| Compound | System | Method | Remark | Result |
|---|---|---|---|---|
| surface reaction SiH₄_ads → SiH₃_ads + H_ads on Ru(0001) with 7.9 × 10¹⁴ cm⁻² of preadsorbed O | A = 1.02 nm² | r²SCAN+rVV10//rev-vdW-DF2 | not checked against measurements; it may split as it lands | reaction energy (each species adsorbed separately) 0.02 eV |
| bare (110) face of molybdenum | reaction [C5H13O2Si]* + Mo(PhEt)2 → [C5H13O2Si]Mo(PhEt)* + PhEt (Mo(PhEt)2 = bis(ethylbenzene)molybdenum) at a full inhibitor layer of trimethoxy(propyl)silane (bound by Si(nPr)(OMe)3 → SiC5H13O2* + CH2O* + ½ H2; 2.0 per nm²), supercell area of 1.54 nm² | r²SCAN+rVV10 | not checked against measurements | reaction energy (from the separated reactants to the separated products) 0.81 eV |